GGA-PBEsol predicts that the band of the bend of OH bonded to Si (the lower in wavenumber of 2 such; one mode per cell) at the reacting site after the step O-SiH2I* + H2O → O-SiH2(OH)* + HI (earlier: SiH2I2 binds at O-H and loses I as HI) on α-cristobalite SiO2(101) with 4.9 single silanols per nm² (1.6 nm² cell) (remark: not checked against measurements; the product may have lower forms; rough, from few k-points) has an in-plane IR intensity per cell (x + y) of 170 km/mol.